Formula  Case  Theory  Remark  ⁶⁷Zn quadrupolar coupling constant C_Q [MHz]
amorphous form of InGaZnO₄  Zn atom (bonded to 4 O; 3.83 Å from the defect) (the higher in coupling of 2 such) at an O vacancy holding two H (charge +2; as one H on metal and a hydroxyl; the missing O was bonded to 3 In and 1 Ga; nearest metals In at 2.1 Å, In at 2.2 Å, Ga at 2.3 Å, In at 2.4 Å and Ga at 3.4 Å)  LAK on r2SCAN geometries  such values missed their lab check; a learned potential made the glass  44.0